Computed values

At the DFT-PBEsol level, BaPdGe$_{2}$ [R$\bar{3}$m] shows an elastic constant C$_{13}$ of 41.38 GPa, an elastic constant C$_{33}$ of 87.93 GPa, an elastic constant C$_{44}$ of 39.16 GPa, a free-carrier plasma energy averaged over all directions of 4.047 eV, an intraband plasma frequency ω$_{p}$ (E ∥ ab) of 4.488 eV and an ω$_{p}$ ∥ c of 2.974 eV.
At the DFT-PBEsol level, RbKSeS [P3m1] shows an elastic constant C$_{13}$ of 8.00 GPa, an elastic constant C$_{33}$ of 22.47 GPa, an elastic constant C$_{44}$ of 10.03 GPa, a Voigt-Reuss-Hill Poisson ratio ν$_{VRH}$ of 0.266, an isotropic aggregate V$_{P}$ of 3.179 km s⁻¹ and an isotropic aggregate V$_{S}$ of 1.794 km s⁻¹.
According to rVV10, TiTeHI [R3m] has an elastic constant C$_{13}$ of 11.88 GPa, an elastic constant C$_{33}$ of 44.70 GPa, an elastic constant C$_{44}$ of 8.96 GPa and a Voigt-Reuss-Hill Poisson ratio ν$_{VRH}$ of 0.283.
According to DFT-HSE06, NbAuAl$_{2}$ [P4/mmm] has an elastic constant C$_{13}$ of 100.5 GPa, an elastic constant C$_{33}$ of 238.2 GPa, an elastic constant C$_{44}$ of 68.93 GPa, a Voigt-Reuss-Hill Poisson ratio ν$_{VRH}$ of 0.288, an isotropic aggregate V$_{P}$ of 5.370 km s⁻¹ and an isotropic aggregate V$_{S}$ of 2.928 km s⁻¹.